Computed values

## the product complex of the gas-phase protolysis TiH2I2 + H2 → TiH3I + HI, singlet
ωB97X-D3(BJ) results
Ti-I bond length (bond that breaks during the reaction): 2.79 Å
Mayer bond order for the titanium–iodine bond that undergoes cleavage in the reaction: 0.52
length of the H-H bond cleaved in the reaction: 3.31 Å
Mayer bond order of the hydrogen–hydrogen bond that breaks during the reaction: 0.00
separation of the titanium and hydrogen atoms between which the reaction forms a bond: 1.68 Å
Mayer bond order (MBO) of the Ti–H bond created during the reaction: 0.97